Calculated properties

Q: What does GGA-PBE give for WMoN2 (space group Pnnm) (+1.6% biaxial strain in the (001) plane, other dimensions held) (remark: doubtful)?
A: The E(ε) − E(0) is 13.68 meV per atom.

Q: What does r²SCAN give for hexagonal Hf3Ti2Ga3 (space group P63/mcm) (under biaxial strain of -1.2% in the (0001) plane)?
A: The E(ε) − E(0) is 5.775 meV per atom and the mean in-plane stress σ∥ (positive = tensile) is -4.176 GPa.

Q: What does Tersoff (force field) give for 27R-silicon carbide (+2.4% [1-100] uniaxial strain)?
A: The E(ε) − E(0) is 8.873 meV per atom and the σ_uniaxial (tensile > 0) is 11.65 GPa.

Q: What does PET-OMAD-S (machine-learned potential) give for rock-salt tantalum carbide (uniaxial [111] strain of +1.5%, laterally clamped)?
A: The E(ε) − E(0) is 3.254 meV per atom and the σ_uniaxial (tensile > 0) is 6.425 GPa.

Task: estimate the PBE+D3(BJ) result for Ga4TeSe3 (space group P3m1) (-3% biaxial strain in the (0001) plane).
Answer: E(ε) − E(0) 16.11 meV per atom and mean in-plane stress σ∥ (positive = tensile) -3.509 GPa

Task: estimate the PET-OMat-S (machine-learned potential) result for tetragonal HZO (HfZrO4) (space group I41/a) (applied [110]–[001] shear of +1.5%).
Answer: E(ε) − E(0) 0.101 meV per atom and τ 0.208 GPa

Task: estimate the vdW-DF-cx result for graphite (carbon) (space group P63/mmc) (applied [1-100]–[11-20] shear of +1.12%).
Answer: E(ε) − E(0) 1.438 meV per atom and τ 4.818 GPa

Q: What does GFN1-xTB (tight binding) give for trigonal InGaP2 (space group P3m1) (applied [11-20]–[1-100] shear of +1.5%)?
A: The E(ε) − E(0) is 0.528 meV per atom and the τ is 0.495 GPa.